r²SCAN+rVV10 run on BaPb2SnS4 in Imma, No. 74 finished: NN Pb–S separation = 2.96 Å, NN Sn–S separation = 2.97 Å, NN Ba–S separation = 3.06 Å
DFT (r2SCAN) run on FeZr4Se8 in C2/m finished: NN Fe–Se separation = 2.64 Å, NN Zr–Se separation = 2.67 Å
r²SCAN+rVV10 run on Ba2Rh in C2/m finished: nearest-neighbour spacing d(Rh–Rh) = 2.67 Å, NN Ba–Rh separation = 2.97 Å
DFT (r2SCAN) run on ordered LiBr0.2Cl0.8 in C2/m, No. 12 finished: NN Li–Cl separation = 2.50 Å, NN Li–Br separation = 2.67 Å
DFT (r2SCAN) run on Li2PuAsN in I4/mcm, No. 140 finished: NN Li–N separation = 2.20 Å, NN Pu–N separation = 2.20 Å, NN Li–As separation = 2.65 Å
DFT (r2SCAN) run on MgW2Ir3 in P4/mmm, No. 123 finished: NN W–Ir separation = 2.68 Å, NN Mg–Ir separation = 2.76 Å
DFT (r2SCAN) run on MnFeSi in P3m1 finished: NN Fe–Si separation = 2.37 Å, NN Mn–Si separation = 2.39 Å, nearest-neighbour spacing d(Mn–Mn) = 2.40 Å
DFT (r2SCAN) run on MgZn4In in F-43m, No. 216 finished: nearest-neighbour spacing d(Zn–Zn) = 2.61 Å, NN Mg–Zn separation = 3.07 Å, NN Zn–In separation = 3.08 Å